Calculations on Zr$_4$CoCu (space group P4/mcc, No. 124) (compare: mixture) with RPBE against the same mixture relaxed again yield a ΔE$_{RPBE}$ vs. competing-phase mixture of -18 meV atom⁻¹.

With RPBE against the same mixture relaxed again, we obtain for Zr$_2$Ti$_2$GaC$_3$ (space group P6$_3$/mmc, No. 194) (compare: mixture) a ΔE$_{RPBE}$ vs. competing-phase mixture of 34 meV atom⁻¹.

With RPBE against the same mixture relaxed again, we obtain for NbNiB$_3$ (space group Cmcm, No. 63) (compare: mixture) a ΔE$_{RPBE}$ vs. competing-phase mixture of 29 meV atom⁻¹.

Calculations on Ta2CuGa3 (space group P63/mmc) (compare: mixture) with RPBE against the same mixture relaxed again yield a ΔE$_{RPBE}$ vs. competing-phase mixture of 5 meV atom⁻¹.

With RPBE against the same mixture relaxed again, we obtain for In$_6$WO$_{12}$ (space group R-3, No. 148) (compare: mixture) a ΔE$_{RPBE}$ vs. competing-phase mixture of 18 meV atom⁻¹.

With RPBE against the same mixture relaxed again, we obtain for Pd$_7$Se$_2$ (space group P2$_1$/c, No. 14) (compare: mixture) a ΔE$_{RPBE}$ vs. competing-phase mixture of 15 meV atom⁻¹.

Calculations on LiPt$_7$ (space group Fm-3m, No. 225) (compare: mixture) with RPBE against the same mixture relaxed again yield a ΔE$_{RPBE}$ vs. competing-phase mixture of -33 meV atom⁻¹.

Calculations on Ta$_4$AlC$_3$ MAX phase (compare: mixture) with RPBE against the same mixture relaxed again yield a ΔE$_{RPBE}$ vs. competing-phase mixture of 1 meV atom⁻¹.